First-principles data

Crystal	Space group	Case	Method	Lattice constant a [Å]	Unit-cell edge length b [Å]	Unit-cell parameter c [Å]	Doped-site bond distance d$_{avg}$, averaged over the 4 nearest neighbours [Å]	Atomic volume change ΔΩ/Ω$_0$ [%]
RaPdO2	Cmcm	Sr substituting for Ra, 25% Sr	hybrid DFT (HSE06)	5.935	9.094	5.359	2.569	-3.247